DFT results

CH₃OH* dissociation to CH₃O* and H* on the Mo(321) surface at a Cp precoverage of 2.4 nm⁻², supercell area of 1.67 nm²; RPBE//rev-vdW-DF2 (remark: the layer has a lower arrangement that the search missed; any barrier to entering the layer is left out); transition-state energy relative to the gas-phase reactant: 0.57 eV
splitting of surface-bound H₂O₂ into surface-bound OOH and H on the rhodium (111) surface already carrying 1.9 ethylcyclopentadienyl ligands per square nanometer, supercell area of 1.57 nm²; r2SCAN+rVV10//rev-vdW-DF2 (remark: the same calculation in rev-vdW-DF2 missed its lab check on clean surfaces' barriers; any barrier to entering the layer is left out; the slab's lower magnetic state isn't used; a reactant or product has no intact minimum); transition-state energy relative to the gas-phase reactant: -0.22 eV